orthorhombic ZrMo3CN3 in Amm2, No. 38 was studied in TM, where its average volume per atom equals 10.6 Å³/atom. Within DFT-HSE06, tetragonal CuNiZn2 in P4/mmm, No. 123 (remark: without LO-TO splitting) is found to have a highest optical phonon frequency at Γ of 231 cm⁻¹. Within r²SCAN+rVV10, monoclinic NiS6F2 in C2/m, No. 12 is found to have an E_form of -0.62 eV per atom. Ta2NiPdAl2 in C2/m was studied in DFT-PBEsol, where its E_form equals -0.47 eV per atom. tetragonal BaNiPF in P4/nmm, No. 129 ((001) biaxial strain, ε = +0.8%) was studied in BEEF-vdW, where its density of states within about 0.2 eV of the Fermi energy equals 0.425 states/eV per atom, its E(ε) − E(0) equals 0.370 meV/atom and its mean biaxial stress (tension positive) equals 0.702 GPa. Within DFT-HSE06, Ga6AlAsSb6 in Imm2 (-0.5% uniaxial strain along [100]) (remark: without LO-TO splitting) is found to have a highest optical phonon frequency at Γ of 331 cm⁻¹. Within PET-OMat-S (machine-learned potential), tetragonal WCo2Ni in P4/mmm, No. 123 is found to have an E_form of -0.02 eV per atom. orthorhombic NbTa2W3 in Amm2, No. 38 was studied in DFT-PBEsol, where its E_form equals -0.07 eV per atom.